Simulation summary

r2SCAN meta-GGA predicts that an O atom (bonded to 1 In and 2 Ga; 2.82 Å from the defect) at interstitial H (charge -1; as H on metal; nearest metals Ga at 1.6 Å, Ga at 2.4 Å, Zn at 2.5 Å, Zn at 3.0 Å and In at 3.5 Å) in amorphous phase of In-Ga-Zn-O with 2:2:1 cation stoichiometry (remark: not checked against measurements; a learned potential made the glass; usually not the lowest form at this charge; includes a lasting rearrangement of the glass; without the cell's charged background, about 0.2 eV higher per unit of positive charge; with the core hole its sign may differ) has a ΔE_B(O 1s, initial state) with respect to the pristine-film O average of 0.56 eV and an initial-state chemical shift of the O 1s XPS binding energy from the same atom's defect-free value of 0.03 eV. r2SCAN meta-GGA gives an O atom (bonded to 2 In and 1 Ga; to 1 In, 1 Ga and 1 Zn without the defect; 2.96 Å from the defect) at interstitial H (charge -1; as H on metal; nearest metals Ga at 1.5 Å and In at 3.3 Å) in a-InGaZnO4 at a low density of 4.75 g/cm³ (remark: not checked against measurements; a learned potential made the glass; usually not the lowest form at this charge; without the cell's charged background, about 0.2 eV higher per unit of positive charge; with the core hole its sign may differ) a ΔE_B(O 1s, initial state) with respect to the pristine-film O average of -0.42 eV and an initial-state chemical shift of the O 1s XPS binding energy from the same atom's defect-free value of -0.42 eV. r2SCAN meta-GGA predicts that an O atom (neighbours Ga at 1.86 Å (which has 4 O), Ga at 1.87 Å (4 O), Zn at 1.89 Å (4 O)) in amorphous phase of In-Ga-Zn-O with 1:1:4 cation stoichiometry (defect-free quenched configuration #3) (remark: not checked against measurements; a learned potential made the glass) has a ΔE_B(O 1s, initial state) with respect to the pristine-film O average of 0.53 eV. r2SCAN meta-GGA gives an O atom (bonded to 3 Ga; 2.72 Å from the defect) at interstitial H (charge +1; as a hydroxyl; nearest metals Ga at 2.3 Å, Zn at 2.4 Å, Ga at 3.3 Å, Zn at 3.3 Å and Zn at 3.4 Å) in amorphous phase of In-Ga-Zn-O with 1:3:2 cation stoichiometry (remark: not checked against measurements; a learned potential made the glass; without the cell's charged background, about 0.2 eV higher per unit of positive charge; with the core hole its sign may differ) a ΔE_B(O 1s, initial state) with respect to the pristine-film O average of 0.65 eV and an initial-state chemical shift of the O 1s XPS binding energy from the same atom's defect-free value of 0.07 eV. r2SCAN meta-GGA gives an O atom (bonded to 4 In; 2.80 Å from the defect) at interstitial H (charge -1; as H on metal; nearest metals Zn at 1.8 Å, In at 1.9 Å, Zn at 2.0 Å, Zn at 3.0 Å and In at 3.1 Å) in amorphous In-Zn oxide (In:Zn = 1:1) (remark: not checked against measurements; a learned potential made the glass; it may ionize in a larger cell; usually not the lowest form at this charge; without the cell's charged background, about 0.2 eV higher per unit of positive charge; with the core hole its sign may differ) a ΔE_B(O 1s, initial state) with respect to the pristine-film O average of -0.33 eV and an initial-state chemical shift of the O 1s XPS binding energy from the same atom's defect-free value of -0.17 eV. r2SCAN meta-GGA predicts that an O atom (bonded to 1 In and 2 Zn; 2.75 Å from the defect) at interstitial H (charge -1; as H on metal; nearest metals In at 1.8 Å, Zn at 2.0 Å, In at 2.8 Å, In at 2.9 Å and Ga at 2.9 Å) in amorphous phase of In-Ga-Zn-O with 2:1:1 cation stoichiometry (remark: not checked against measurements; a learned potential made the glass; usually not the lowest form at this charge; without the cell's charged background, about 0.2 eV higher per unit of positive charge; with the core hole its sign may differ) has a ΔE_B(O 1s, initial state) with respect to the pristine-film O average of -0.42 eV and an initial-state chemical shift of the O 1s XPS binding energy from the same atom's defect-free value of 0.05 eV. r2SCAN meta-GGA gives an O atom (bonded to 2 In and 2 Zn; 3.03 Å from the defect) at an O vacancy holding one H (charge +1; as H on metal; the missing O was bonded to 3 In and 1 Zn; nearest metals Zn at 1.8 Å, In at 2.2 Å, In at 2.3 Å, In at 2.5 Å and In at 3.6 Å) in amorphous In-Ga-Zn oxide (In:Ga:Zn = 5:1:3) (remark: not checked against measurements; a learned potential made the glass; without the cell's charged background, about 0.2 eV higher per unit of positive charge; with the core hole its sign may differ) a ΔE_B(O 1s, initial state) with respect to the pristine-film O average of 0.38 eV and an initial-state chemical shift of the O 1s XPS binding energy from the same atom's defect-free value of 0.14 eV. r2SCAN meta-GGA gives an O atom (bonded to 3 In and 1 Ga; 3.02 Å from the defect) at an O vacancy holding one H (charge -1; as H on metal; the missing O was bonded to 3 In; nearest metals In at 1.8 Å, In at 1.9 Å, In at 2.1 Å, Ga at 3.5 Å and In at 3.7 Å) in amorphous phase of In-Ga-Zn-O with 3:1:1 cation stoichiometry (remark: not checked against measurements; a learned potential made the glass; it may ionize in a larger cell; metals trap two of the electrons, and in HSE06 such forms are almost never as stable as charge +1; without the cell's charged background, about 0.2 eV higher per unit of positive charge; with the core hole its sign may differ) a ΔE_B(O 1s, initial state) with respect to the pristine-film O average of 0.34 eV and an initial-state chemical shift of the O 1s XPS binding energy from the same atom's defect-free value of -0.07 eV. r2SCAN meta-GGA gives an O atom (bonded to 1 In, 2 Ga and 1 Zn; 3.07 Å from the defect) at an O vacancy holding one H (charge +1; as H on metal; the missing O was bonded to 2 In and 2 Ga; nearest metals Ga at 1.8 Å, Ga at 2.1 Å, In at 2.5 Å, In at 2.5 Å and Zn at 3.2 Å) in amorphous phase of In-Ga-Zn-O with 4:2:3 cation stoichiometry (remark: not checked against measurements; a learned potential made the glass; without the cell's charged background, about 0.2 eV higher per unit of positive charge; with the core hole its sign may differ) a ΔE_B(O 1s, initial state) with respect to the pristine-film O average of 0.43 eV and an initial-state chemical shift of the O 1s XPS binding energy from the same atom's defect-free value of 0.00 eV. r2SCAN meta-GGA predicts that an O atom (bonded to 4 In; 3.02 Å from the defect) at interstitial H (charge -1; as H on metal; nearest metals In at 1.9 Å, In at 2.0 Å, In at 2.8 Å, In at 2.8 Å and In at 3.3 Å) in amorphous In2O3 (a-In2O3) (remark: not checked against measurements; a learned potential made the glass; usually not the lowest form at this charge; without the cell's charged background, about 0.2 eV higher per unit of positive charge; with the core hole its sign may differ) has a ΔE_B(O 1s, initial state) with respect to the pristine-film O average of 0.23 eV and an initial-state chemical shift of the O 1s XPS binding energy from the same atom's defect-free value of -0.17 eV. r2SCAN meta-GGA predicts that an O atom (of a hydroxyl; neighbours In at 2.19 Å (which has 6 O), In at 2.23 Å (6 O), In at 2.40 Å (5 O); H at 0.980 Å; 0.98 Å from the defect) at interstitial H (charge +1; as a hydroxyl; nearest metals In at 2.6 Å, In at 2.6 Å, In at 2.9 Å, In at 3.2 Å and Ga at 3.4 Å) in amorphous In-Ga-O with In:Ga = 2:1 (remark: not checked against measurements; a learned potential made the glass; without the cell's charged background, about 0.2 eV higher per unit of positive charge; with the core hole its sign may differ) has a ΔE_B(O 1s, initial state) with respect to the pristine-film O average of 1.01 eV and an initial-state chemical shift of the O 1s XPS binding energy from the same atom's defect-free value of 1.23 eV. r2SCAN meta-GGA gives an O atom (bonded to 1 In and 3 Zn; to 2 In and 2 Zn without the defect; 1.81 Å from the defect) at an O vacancy (charge +2; the missing O was bonded to 4 Zn; nearest metals Zn at 1.7 Å, Zn at 2.1 Å, Zn at 2.9 Å, Zn at 2.9 Å and Zn at 3.0 Å) in amorphous In-Zn-O with In:Zn = 1:5 (remark: not checked against measurements; a learned potential made the glass; without the cell's charged background, about 0.2 eV higher per unit of positive charge; with the core hole its sign may differ) a ΔE_B(O 1s, initial state) with respect to the pristine-film O average of 0.13 eV and an initial-state chemical shift of the O 1s XPS binding energy from the same atom's defect-free value of 0.33 eV. r2SCAN meta-GGA predicts that an O atom (bonded to 2 In and 2 Ga; 2.81 Å from the defect) at an O vacancy holding two H (charge +2; as one H on metal and a hydroxyl; the missing O was bonded to 1 In and 2 Ga; nearest metals Ga at 1.6 Å, In at 2.1 Å, Ga at 2.7 Å, Ga at 3.0 Å and In at 3.2 Å) in amorphous In-Ga oxide (In:Ga = 1:1) (remark: not checked against measurements; a learned potential made the glass; without the cell's charged background, about 0.2 eV higher per unit of positive charge; with the core hole its sign may differ) has a ΔE_B(O 1s, initial state) with respect to the pristine-film O average of 0.01 eV and an initial-state chemical shift of the O 1s XPS binding energy from the same atom's defect-free value of 0.18 eV. r2SCAN meta-GGA gives an O atom (bonded to 3 In and 1 Zn; 3.27 Å from the defect) at an O vacancy (charge +2; the missing O was bonded to 4 In; nearest metals In at 2.1 Å, In at 2.2 Å, In at 2.4 Å, In at 2.8 Å and Zn at 3.0 Å) in amorphous In-Zn oxide (In:Zn = 1:2) (remark: not checked against measurements; a learned potential made the glass; includes a lasting rearrangement of the glass; without the cell's charged background, about 0.2 eV higher per unit of positive charge; with the core hole its sign may differ) a ΔE_B(O 1s, initial state) with respect to the pristine-film O average of 0.70 eV and an initial-state chemical shift of the O 1s XPS binding energy from the same atom's defect-free value of 0.51 eV. r2SCAN meta-GGA predicts that an O atom (bonded to 2 In and 2 Zn; 2.91 Å from the defect) at an O vacancy holding two H (charge 0; as two H on metals; the missing O was bonded to 2 In and 2 Zn; nearest metals Zn at 1.9 Å, Zn at 2.3 Å, In at 2.4 Å, In at 2.6 Å and Zn at 2.7 Å) in amorphous In-Zn oxide (In:Zn = 1:3) (remark: not checked against measurements; a learned potential made the glass; includes a lasting rearrangement of the glass; with the core hole its sign may differ) has a ΔE_B(O 1s, initial state) with respect to the pristine-film O average of -0.18 eV and an initial-state chemical shift of the O 1s XPS binding energy from the same atom's defect-free value of -0.09 eV. r2SCAN meta-GGA gives an O atom (bonded to 2 In and 1 Zn; 3.21 Å from the defect) at an O vacancy holding one H (charge +1; as H on metal; the missing O was bonded to 3 In and 1 Zn; nearest metals Zn at 1.8 Å, In at 2.1 Å, In at 2.3 Å, In at 2.6 Å and In at 3.4 Å) in amorphous In-Zn-O with In:Zn = 2:1 (remark: not checked against measurements; a learned potential made the glass; without the cell's charged background, about 0.2 eV higher per unit of positive charge; with the core hole its sign may differ) a ΔE_B(O 1s, initial state) with respect to the pristine-film O average of -0.20 eV and an initial-state chemical shift of the O 1s XPS binding energy from the same atom's defect-free value of 0.15 eV.